the reaction CH3CH2OH* → CH3CHOH* + H* on Mo(110) precovered with 8.9 Cl per nm², 1.12 nm² cell / RPBE//rev-vdW-DF2 (remark: the layer rearranges into a higher form than its reference, and a lower one may exist; only an estimate, as no saddle converged; the reactant is unbound in this method, so this means little; the top lies below the separated reactants or products) / forward barrier Ea,fwd, referenced to the adsorbed reactant: 2.06 eV
reaction SiH₂I₂* → SiH₂I* + I* on Si-terminated CoSi₂(111) precovered with 6.3 I per nm², in-plane cell area 1.12 nm² / rev-vdW-DF2 (remark: this method missed its lab check on clean surfaces' barriers; the layer has a lower arrangement that the search missed; a lower path may have been missed) / forward barrier Ea,fwd, referenced to the adsorbed reactant: 1.10 eV / transition-state energy referenced to the vapour-phase reactant: 0.58 eV
dissociation of adsorbed AlH(dmap) into adsorbed AlH and adsorbed dmap on Ni(111), dmap: 1-dimethylamino-2-propoxide / RPBE//rev-vdW-DF2 (remark: DFT didn't follow the whole path) / forward barrier Ea,fwd, referenced to the adsorbed reactant: 0.28 eV
the reaction Si(CH3)3(OH)* → Si(CH3)3* + OH* on W(110) / optB88-vdW//rev-vdW-DF2 (remark: the same calculation in rev-vdW-DF2 missed its lab check) / forward barrier Ea,fwd, referenced to the adsorbed reactant: 0.72 eV / transition-state energy referenced to the vapour-phase reactant: -0.41 eV
*CH₃CHCHC → *CH₃CCHC + *H over Rh(100) / r2SCAN+rVV10//rev-vdW-DF2 (remark: the same calculation in rev-vdW-DF2 missed its lab check) / forward barrier Ea,fwd, referenced to the adsorbed reactant: 0.72 eV
the reaction Ir(EtCp)(cod)* → Ir(cyclo[C(CHCH3)CHCHCHCH])(cod)* + H* on Ir(111) precovered with 5.6 CO per nm², 1.61 nm² cell, cod: 1,5-cyclooctadiene / rev-vdW-DF2 (remark: this method missed its lab check on clean surfaces' barriers; the barrier may be too high, as the path starts above the reactants' lowest state; only an estimate, as no saddle converged) / forward barrier Ea,fwd, referenced to the adsorbed reactant: 1.05 eV / TS energy shift, covered minus clean surface, gas-referenced: 0.43 eV
the reaction Hf(NH)Cl4* → Hf(HCl)NCl3* on Hf/N-terminated HfN(100) / r2SCAN+rVV10//rev-vdW-DF2 (remark: the same calculation in rev-vdW-DF2 missed its lab check; a lower path, on which other bonds change too, may exist; only an estimate, as no saddle converged) / forward barrier Ea,fwd, referenced to the adsorbed reactant: 3.99 eV
reaction SiHCl3* → SiHCl2* + Cl* on Si-terminated PtSi(011) (axes b < a < c) precovered with 3.8 PF3 per nm², in-plane cell area 1.58 nm² / RPBE//rev-vdW-DF2 (remark: the layer has a lower arrangement that the search missed; the barrier may be too high, as the path starts above the reactants' lowest state; the layer rearranges into a higher form than its reference, and a lower one may exist; the saddle is mainly another motion than the bond's breaking; the reactant is unbound in this method, so this means little) / forward barrier Ea,fwd, referenced to the adsorbed reactant: 1.12 eV
reaction HI* → H* + I* on Si-terminated MnP-type RhSi(011) (axes b < a < c) precovered with 8.8 I per nm², in-plane cell area 1.58 nm² / RPBE//rev-vdW-DF2 (remark: the barrier may be too high, as the path starts above the reactants' lowest state; the barrier may be too low, as DFT didn't follow the whole path; the reactant is unbound in this method, so this means little) / forward barrier Ea,fwd, referenced to the adsorbed reactant: 1.46 eV
AlH₃F* → AlH₂F* + H* on the Al-terminated D0₂₃ ZrAl₃(110) surface / optB88-vdW//rev-vdW-DF2 (remark: the same calculation in rev-vdW-DF2 missed its lab check; the saddle is mainly another motion than the bond's breaking) / forward barrier Ea,fwd, referenced to the adsorbed reactant: 0.09 eV
surface reaction CH₃CHCH_ads → CH₂CHCH_ads + H_ads on NiSi(010) terminated by both Ni and Si atoms (axis convention b < a < c) / r2SCAN+rVV10//rev-vdW-DF2 (remark: the same calculation in rev-vdW-DF2 missed its lab check) / forward barrier Ea,fwd, referenced to the adsorbed reactant: 0.87 eV
AlH₂(CH₃)* → AlH(CH₃)* + H* step on the (101) face of Al/Cu-terminated θ-CuAl₂ / r2SCAN+rVV10//rev-vdW-DF2 (remark: the same calculation in rev-vdW-DF2 missed its lab check) / forward barrier Ea,fwd, referenced to the adsorbed reactant: 0.12 eV / transition-state energy referenced to the vapour-phase reactant: -1.72 eV
reaction Al(Me-amd)(C2H5)2* → Al(Me-amd)(C2H5)* + C2H5* on Al-terminated Ni2Al3(10-11), Me-amd: N,N'-dimethylacetamidinate / rev-vdW-DF2 (remark: this method missed its lab check; further bonds break past the saddle) / forward barrier Ea,fwd, referenced to the adsorbed reactant: 0.69 eV / transition-state energy referenced to the vapour-phase reactant: -1.61 eV
Ru(101̄5): BH₂OC(CH₃)(CHC(CH₃)(O))* -> BHOC(CH₃)(CHC(CH₃)(O))* + H* / r2SCAN+rVV10//rev-vdW-DF2 (remark: the same calculation in rev-vdW-DF2 missed its lab check; a lower, chelated state may have been missed) / forward barrier Ea,fwd, referenced to the adsorbed reactant: 0.08 eV
reaction Ti(CH3CH(CH3)O)4* → Ti(CH3CH(CH3)O)3(CH3C(CH3)O)* + H* on Si-terminated C54-TiSi2(111) precovered with 8.8 Si per nm², in-plane cell area 1.82 nm² / optB88-vdW//rev-vdW-DF2 (remark: the same calculation in rev-vdW-DF2 missed its lab check on clean surfaces' barriers; the barrier may be too high, as the path starts above the reactants' lowest state; the search may have missed a lower arrangement of the layer) / forward barrier Ea,fwd, referenced to the adsorbed reactant: 1.73 eV / transition-state energy referenced to the vapour-phase reactant: -0.23 eV
reaction Al(CH₃)₂Cl* → Al(CH₃)₂* + Cl* on Al/Ni-terminated NiAl(110) precovered with 3.0 (EtCp) per nm², in-plane cell area 1.64 nm² / RPBE//rev-vdW-DF2 (remark: it may split as it lands; getting through the layer probably has a higher barrier; the reactant is unbound in this method, so this means little) / forward barrier Ea,fwd, referenced to the adsorbed reactant: 1.19 eV
the reaction MoCl* → Mo* + Cl* on Si-terminated Mo3Si(110) precovered with 5.9 Si per nm², 1.35 nm² cell / r2SCAN+rVV10//rev-vdW-DF2 (remark: the same calculation in rev-vdW-DF2 missed its lab check on clean surfaces' barriers; the surface itself rearranges; the top lies below the separated reactants or products) / forward barrier Ea,fwd, referenced to the adsorbed reactant: 0.31 eV / TS energy shift, covered minus clean surface, gas-referenced: -0.56 eV
reaction Ru(Me-amd)2(CO)* → Ru(Me-amd)(CO)* + Me-amd* on Al/Ru-terminated RuAl(110), Me-amd: N,N'-dimethylacetamidinate / RPBE//rev-vdW-DF2 / forward barrier Ea,fwd, referenced to the adsorbed reactant: 0.31 eV
Co(CO)₄* dissociation to Co(CO)₃* and CO* on Co–Si-terminated CoSi(100) with an adlayer of 20.5 Co atoms nm⁻², in-plane cell area 1.17 nm² / RPBE//rev-vdW-DF2 (remark: an adsorbed state may be short-lived; it may split as it lands) / forward barrier Ea,fwd, referenced to the adsorbed reactant: 0.02 eV
formation of SiBr₂* and I* from adsorbed SiBr₂I on (010)-oriented ScSi with Sc/Si surface termination (Miller indices for c < a < b) / optB88-vdW//rev-vdW-DF2 (remark: the same calculation in rev-vdW-DF2 missed its lab check; the saddle is mainly another motion than the bond's breaking; further bonds break past the saddle) / forward barrier Ea,fwd, referenced to the adsorbed reactant: 0.08 eV
dissociation Si₃H₈* → SiH₃SiH₂SiH₂* + H* on the mixed Ru/Si-terminated RuSi(110) surface (CsCl structure) precovered with 3.1 PF₃ per nm², in-plane cell area 0.97 nm² / rev-vdW-DF2 (remark: this method missed its lab check on clean surfaces' barriers; an adsorbate has partly split; it may split as it lands; the top lies below the separated reactants or products) / forward barrier Ea,fwd, referenced to the adsorbed reactant: -0.01 eV
the reaction Zr(CH3O)(MeCp)2(CH3)* → Zr(CH3O)(MeCp)2(CH2)* + H* on Si-terminated ZrSi2(021) (axes c < a < b) / optB88-vdW//rev-vdW-DF2 (remark: the same calculation in rev-vdW-DF2 missed its lab check) / forward barrier Ea,fwd, referenced to the adsorbed reactant: 0.77 eV / transition-state energy referenced to the vapour-phase reactant: -0.73 eV
dissociation of adsorbed Al(CH₃CH(CH₂)CH₃)2(EtCp) into Al(CH₃CH(CH₂)CH₃)(EtCp) and CH₃CH(CH₂)CH₃, both adsorbed, on Al/Ir-terminated IrAl(110) / r2SCAN+rVV10//rev-vdW-DF2 (remark: the same calculation in rev-vdW-DF2 missed its lab check; an adsorbate's ring lies on the surface, and has nearly left its metal; only an estimate, as no saddle converged) / forward barrier Ea,fwd, referenced to the adsorbed reactant: 0.56 eV
the reaction SiHC(CH3)(NCH3)2* → Me-amd* + SiH* on Co(0001), Me-amd: N,N'-dimethylacetamidinate / optB88-vdW//rev-vdW-DF2 (remark: the same calculation in rev-vdW-DF2 missed its lab check; the saddle has no imaginary mode on a rigid slab) / forward barrier Ea,fwd, referenced to the adsorbed reactant: 0.09 eV